{"compound": "fourth transition state in the aqueous cleavage of the Si-N bond of Si(NH2)F2-N(SiH3)2 (a cluster model of silicon nitride) by HF with H3O⁺", "system": "3 further explicit waters, etchant at 1 mol/L, its parts already together, associative path; at this point: H transfer", "method": "ωB97M-V/SMD//B3LYP-D4", "Si–N(leaving group) Wiberg bond index": 0.43, "IAO charge on the central Si atom [e]": 1.91, "charge of the departing N atom in the intrinsic atomic orbital basis [e]": -1.10}
{"compound": "second transition state in the aqueous cleavage of the Si-N bond of Si(NH2)3-NH2 (a cluster model of silicon nitride) by water", "system": "3 further explicit waters, in pure water, associative path; at this point: Si-N breaks", "method": "ωB97M-V/SMD//B3LYP-D4", "Si–N(leaving group) Wiberg bond index": 0.11, "IAO charge on the central Si atom [e]": 1.79, "charge of the departing N atom in the intrinsic atomic orbital basis [e]": -0.85}
{"compound": "the second intermediate in the aqueous cleavage of the Si-N bond of Si(NHSiH3)2(OH)-NHSiH3 (a cluster model of silicon nitride) by H2PO4⁻", "system": "3 further explicit waters, etchant at 1 mol/L, associative path; at this point: adduct", "method": "ωB97M-V/SMD//B3LYP-D4", "Si–N(leaving group) Wiberg bond index": 0.37, "IAO charge on the central Si atom [e]": 1.74, "charge of the departing N atom in the intrinsic atomic orbital basis [e]": -0.93}
{"compound": "fourth transition state in the aqueous cleavage of the Si-N bond of Si(NHSiH3)(NH2)2-NHSiH3 (a cluster model of silicon nitride) by acid hydrolysis with H3O⁺", "system": "3 further explicit waters, etchant at 1 mol/L, associative path; at this point: H transfer", "method": "ωB97M-V/SMD//B3LYP-D4", "Si–N(leaving group) Wiberg bond index": 0.62, "IAO charge on the central Si atom [e]": 1.72, "charge of the departing N atom in the intrinsic atomic orbital basis [e]": -1.08}
{"compound": "the second intermediate in the aqueous cleavage of the Si-N bond of Si(NH2)3-NHSiH3 (a cluster model of silicon nitride) by HF with HCl", "system": "3 further explicit waters, etchant at 1 mol/L, its parts already together, associative path; at this point: adduct", "method": "ωB97M-V/SMD//B3LYP-D4", "Si–N(leaving group) Wiberg bond index": 0.67, "IAO charge on the central Si atom [e]": 1.76, "charge of the departing N atom in the intrinsic atomic orbital basis [e]": -1.20}
{"compound": "sixth transition state in the aqueous cleavage of the Si-N bond of Si(NH2)3-N(CH3)SiH3 (a cluster model of SiCN) by acid hydrolysis with H3O⁺", "system": "3 further explicit waters, etchant at 1 mol/L, associative path; at this point: H transfer", "method": "ωB97M-V/SMD//B3LYP-D4", "Si–N(leaving group) Wiberg bond index": 0.44, "IAO charge on the central Si atom [e]": 1.72, "charge of the departing N atom in the intrinsic atomic orbital basis [e]": -0.78}
{"compound": "fourth intermediate in the aqueous cleavage of the Si-N bond of SiF2-NH in the ring SiF2NH(SiH2NH)2 (a cluster model of silicon nitride) by acid hydrolysis with H3O⁺", "system": "3 further explicit waters, etchant at 1 mol/L, associative path; at this point: adduct", "method": "ωB97M-V/SMD//B3LYP-D4", "Si–N(leaving group) Wiberg bond index": 0.71, "IAO charge on the central Si atom [e]": 1.92, "charge of the departing N atom in the intrinsic atomic orbital basis [e]": -1.18, "Si–O Wiberg index for the newly created bond": 0.72}
{"compound": "first intermediate in the aqueous cleavage of the Si-N bond of Si(OH)3-NH2 (a cluster model of silicon nitride) by water (helped by ethylenediamine)", "system": "3 further explicit waters, etchant at 1 mol/L, associative path; at this point: adduct", "method": "ωB97M-V/SMD//B3LYP-D4", "Si–N(leaving group) Wiberg bond index": 0.37, "IAO charge on the central Si atom [e]": 1.82, "charge of the departing N atom in the intrinsic atomic orbital basis [e]": -0.76}
{"compound": "first intermediate in the aqueous cleavage of the Si-N bond of Si(OH)3-N(SiH3)2 (a cluster model of silicon nitride) by water", "system": "3 further explicit waters, in pure water, associative path; at this point: adduct", "method": "ωB97M-V/SMD//B3LYP-D4", "Si–N(leaving group) Wiberg bond index": 0.69, "IAO charge on the central Si atom [e]": 1.82, "charge of the departing N atom in the intrinsic atomic orbital basis [e]": -1.32}
{"compound": "the fourth transition state in the aqueous cleavage of the Si-N bond of SiF3-N(SiH3)2 (a cluster model of silicon nitride) by water (helped by F⁻)", "system": "3 further explicit waters, etchant at 1 mol/L, associative path; at this point: Si-F breaks and H transfer", "method": "ωB97M-V/SMD//B3LYP-D4", "Si–N(leaving group) Wiberg bond index": 0.62, "IAO charge on the central Si atom [e]": 1.92, "charge of the departing N atom in the intrinsic atomic orbital basis [e]": -1.34}
{"compound": "third transition state in the aqueous cleavage of the Si-N bond of SiF3-NHSiH3 (a cluster model of silicon nitride) by water (helped by ethylenediamine)", "system": "3 further explicit waters, etchant at 1 mol/L, associative path; at this point: H transfer", "method": "ωB97M-V/SMD//B3LYP-D4", "Si–N(leaving group) Wiberg bond index": 0.58, "IAO charge on the central Si atom [e]": 1.99, "charge of the departing N atom in the intrinsic atomic orbital basis [e]": -1.04}
{"compound": "fifth transition state in the aqueous cleavage of the Si-N bond of Si(CH3)(NH2)2-NHSiH3 (a cluster model of SiCN) by H3PO4", "system": "3 further explicit waters, etchant at 1 mol/L, associative path; at this point: Si-N breaks", "method": "ωB97M-V/SMD//B3LYP-D4", "Si–N(leaving group) Wiberg bond index": 0.08, "IAO charge on the central Si atom [e]": 1.74, "charge of the departing N atom in the intrinsic atomic orbital basis [e]": -1.02}
{"compound": "first intermediate in the aqueous cleavage of the Si-N bond of Si(NH2)2F-NHSiH3 (a cluster model of silicon nitride) by water", "system": "3 further explicit waters, in pure water, associative path; at this point: adduct", "method": "ωB97M-V/SMD//B3LYP-D4", "Si–N(leaving group) Wiberg bond index": 0.76, "IAO charge on the central Si atom [e]": 1.80, "charge of the departing N atom in the intrinsic atomic orbital basis [e]": -1.19, "Si–O Wiberg index for the newly created bond": 0.32}
{"compound": "transition state of the first step in aqueous-phase Si-N cleavage of the SiCN model compound Si(CH3)(NH2)2-NHSiH3 by HF plus H3O⁺", "system": "3 further explicit waters, etchant at 1 mol/L, its parts already together, associative path; at this point: Si-F forms", "method": "ωB97M-V/SMD//B3LYP-D4", "Si–N(leaving group) Wiberg bond index": 0.92, "IAO charge on the central Si atom [e]": 1.71, "charge of the departing N atom in the intrinsic atomic orbital basis [e]": -1.15, "WBI of the forming Si–F bond": 0.12}
{"compound": "first transition state of the Si-N bond-breaking wet-etch reaction between aqueous HF and SiF3-N(SiH3)2 (SiN_x cluster model)", "system": "3 further explicit waters, etchant at 1 mol/L, associative path; at this point: Si-F forms and 2 H transfers", "method": "ωB97M-V/SMD//B3LYP-D4", "Si–N(leaving group) Wiberg bond index": 0.82, "IAO charge on the central Si atom [e]": 2.03, "charge of the departing N atom in the intrinsic atomic orbital basis [e]": -1.35, "WBI of the forming Si–F bond": 0.14}
{"compound": "the first intermediate in the aqueous cleavage of the Si-N bond of Si(NH2)3-N(CH3)SiH3 (a cluster model of SiCN) by OH⁻", "system": "3 further explicit waters, etchant at 1 mol/L, associative path; at this point: adduct", "method": "ωB97M-V/SMD//B3LYP-D4", "Si–N(leaving group) Wiberg bond index": 0.69, "IAO charge on the central Si atom [e]": 1.68, "charge of the departing N atom in the intrinsic atomic orbital basis [e]": -1.00, "Si–O Wiberg index for the newly created bond": 0.44}
{"compound": "second activated complex in the rupture of the Si–N bond of SiF3–N(SiH3)2 (a cluster mimicking silicon nitride) by OH⁻ in aqueous medium", "system": "3 further explicit waters, etchant at 1 mol/L, associative path; at this point: Si-O forms", "method": "ωB97M-V/SMD//B3LYP-D4", "Si–N(leaving group) Wiberg bond index": 0.65, "IAO charge on the central Si atom [e]": 1.93, "charge of the departing N atom in the intrinsic atomic orbital basis [e]": -1.34, "WBI of the forming Si–O bond": 0.12}
{"compound": "second transition state in the aqueous cleavage of the Si-N bond of Si(SiH3)(NH2)2-NHSiH3 (a cluster model of silicon-rich nitride) by water (helped by H3PO4)", "system": "3 further explicit waters, etchant at 1 mol/L, associative path; at this point: 2 H transfers", "method": "ωB97M-V/SMD//B3LYP-D4", "Si–N(leaving group) Wiberg bond index": 0.83, "IAO charge on the central Si atom [e]": 1.35, "charge of the departing N atom in the intrinsic atomic orbital basis [e]": -1.16}
{"compound": "third transition state in the aqueous cleavage of the Si-N bond of Si(NH2)2-NH in the ring Si(NH2)2NH(SiH2NH)2 (a cluster model of silicon nitride) by water", "system": "3 further explicit waters, in pure water, associative path; at this point: Si-N breaks and H transfer", "method": "ωB97M-V/SMD//B3LYP-D4", "Si–N(leaving group) Wiberg bond index": 0.40, "IAO charge on the central Si atom [e]": 1.73, "charge of the departing N atom in the intrinsic atomic orbital basis [e]": -0.95}
{"compound": "third transition structure along the Si–N scission pathway for the aqueous reaction of OH⁻ with silicon nitride modeled as a Si(NH2)2(OH)-NHSiH3 cluster", "system": "3 further explicit waters, etchant at 1 mol/L, associative path; at this point: Si-N breaks", "method": "ωB97M-V/SMD//B3LYP-D4", "Si–N(leaving group) Wiberg bond index": 0.20, "IAO charge on the central Si atom [e]": 1.79, "charge of the departing N atom in the intrinsic atomic orbital basis [e]": -0.99}
{"compound": "third transition state in the aqueous cleavage of the Si-N bond of Si(NH2)2F-NHSiH3 (a cluster model of silicon nitride) by HF with H3PO4", "system": "3 further explicit waters, etchant at 1 mol/L, its parts already together, associative path; at this point: Si-O forms", "method": "ωB97M-V/SMD//B3LYP-D4", "Si–N(leaving group) Wiberg bond index": 0.76, "IAO charge on the central Si atom [e]": 1.87, "charge of the departing N atom in the intrinsic atomic orbital basis [e]": -1.20, "WBI of the forming Si–O bond": 0.11}
{"compound": "first transition state of the Si-N bond-breaking wet-etch reaction between aqueous HF and Si(NH2)F2-NH2 (SiN_x cluster model)", "system": "3 further explicit waters, etchant at 1 mol/L, associative path; at this point: Si-O forms and H transfer", "method": "ωB97M-V/SMD//B3LYP-D4", "Si–N(leaving group) Wiberg bond index": 0.84, "IAO charge on the central Si atom [e]": 1.99, "charge of the departing N atom in the intrinsic atomic orbital basis [e]": -1.04, "WBI of the forming Si–O bond": 0.03}
{"compound": "the second intermediate in the aqueous cleavage of the Si-N bond of Si(NH2)F2-NHSiH3 (a cluster model of silicon nitride) by HF with H3O⁺", "system": "3 further explicit waters, etchant at 1 mol/L, its parts already together, associative path; at this point: adduct", "method": "ωB97M-V/SMD//B3LYP-D4", "Si–N(leaving group) Wiberg bond index": 0.75, "IAO charge on the central Si atom [e]": 1.92, "charge of the departing N atom in the intrinsic atomic orbital basis [e]": -1.18, "Si–O Wiberg index for the newly created bond": 0.67}
{"compound": "fifth intermediate in the aqueous cleavage of the Si-N bond of Si(NH2)3-NHSi(CH3)3 (a cluster model of SiCN) by acid hydrolysis with H3O⁺", "system": "3 further explicit waters, etchant at 1 mol/L, associative path; at this point: adduct", "method": "ωB97M-V/SMD//B3LYP-D4", "Si–N(leaving group) Wiberg bond index": 0.45, "IAO charge on the central Si atom [e]": 1.73, "charge of the departing N atom in the intrinsic atomic orbital basis [e]": -0.91, "Si–O Wiberg index for the newly created bond": 0.69}
{"compound": "the first transition state in the aqueous cleavage of the Si-N bond of Si(OH)3-NHSiH3 (a cluster model of silicon nitride) by water (helped by H3PO4)", "system": "3 further explicit waters, etchant at 1 mol/L, associative path; at this point: Si-O forms", "method": "ωB97M-V/SMD//B3LYP-D4", "Si–N(leaving group) Wiberg bond index": 0.50, "IAO charge on the central Si atom [e]": 1.87, "charge of the departing N atom in the intrinsic atomic orbital basis [e]": -0.95, "WBI of the forming Si–O bond": 0.22}
{"compound": "first transition state in the aqueous cleavage of the Si-N bond of Si(NH2)(OH)2-NH2 (a cluster model of silicon nitride) by HF with H3O⁺", "system": "3 further explicit waters, etchant at 1 mol/L, its parts already together, associative path; at this point: Si-O forms", "method": "ωB97M-V/SMD//B3LYP-D4", "Si–N(leaving group) Wiberg bond index": 0.54, "IAO charge on the central Si atom [e]": 1.91, "charge of the departing N atom in the intrinsic atomic orbital basis [e]": -0.79, "WBI of the forming Si–O bond": 0.10}
{"compound": "second transition state in the aqueous cleavage of the Si-N bond of Si(NH2)2F-NHSiH3 (a cluster model of silicon nitride) by H2O2 (keeping its O-O bond)", "system": "3 further explicit waters, etchant at 1 mol/L, associative path; at this point: H transfer", "method": "ωB97M-V/SMD//B3LYP-D4", "remark": "a structure keeps a stray imaginary mode", "Si–N(leaving group) Wiberg bond index": 0.79, "IAO charge on the central Si atom [e]": 1.81, "charge of the departing N atom in the intrinsic atomic orbital basis [e]": -1.18}
{"compound": "first intermediate in the aqueous cleavage of the Si-N bond of Si(OH)3-NHSiH3 (a cluster model of silicon nitride) by F⁻", "system": "3 further explicit waters, etchant at 1 mol/L, associative path; at this point: adduct", "method": "ωB97M-V/SMD//B3LYP-D4", "Si–N(leaving group) Wiberg bond index": 0.74, "IAO charge on the central Si atom [e]": 1.86, "charge of the departing N atom in the intrinsic atomic orbital basis [e]": -1.19, "Si–F Wiberg index for the newly created bond": 0.46}
{"compound": "intermediate in the aqueous cleavage of the Si-N bond of Si(NHSiH3)3-NH2 (a cluster model of silicon nitride) by HF", "system": "3 further explicit waters, etchant at 1 mol/L, associative path; at this point: adduct", "method": "ωB97M-V/SMD//B3LYP-D4", "Si–N(leaving group) Wiberg bond index": 0.44, "IAO charge on the central Si atom [e]": 1.74, "charge of the departing N atom in the intrinsic atomic orbital basis [e]": -0.77, "Si–F Wiberg index for the newly created bond": 0.43}
{"compound": "third intermediate in the aqueous cleavage of the Si-N bond of Si(NHSiH3)(NH2)2-NHSiH3 (a cluster model of silicon nitride) by HF2⁻", "system": "3 further explicit waters, etchant at 1 mol/L, associative path; at this point: adduct", "method": "ωB97M-V/SMD//B3LYP-D4", "Si–N(leaving group) Wiberg bond index": 0.78, "IAO charge on the central Si atom [e]": 1.76, "charge of the departing N atom in the intrinsic atomic orbital basis [e]": -1.18, "Si–F Wiberg index for the newly created bond": 0.45}
{"compound": "second transition state in the aqueous cleavage of the Si-N bond of Si(OH)3-NHSiH3 (a cluster model of silicon nitride) by water", "system": "3 further explicit waters, in pure water, associative path; at this point: Si-N breaks", "method": "ωB97M-V/SMD//B3LYP-D4", "Si–N(leaving group) Wiberg bond index": 0.19, "IAO charge on the central Si atom [e]": 1.90, "charge of the departing N atom in the intrinsic atomic orbital basis [e]": -0.97}
{"compound": "the second intermediate in the aqueous cleavage of the Si-N bond of SiF2-NH in the ring SiF2NH(SiH2NH)2 (a cluster model of silicon nitride) by OH⁻", "system": "3 further explicit waters, etchant at 1 mol/L, associative path; at this point: adduct", "method": "ωB97M-V/SMD//B3LYP-D4", "Si–N(leaving group) Wiberg bond index": 0.40, "IAO charge on the central Si atom [e]": 1.89, "charge of the departing N atom in the intrinsic atomic orbital basis [e]": -0.96, "Si–O Wiberg index for the newly created bond": 0.78}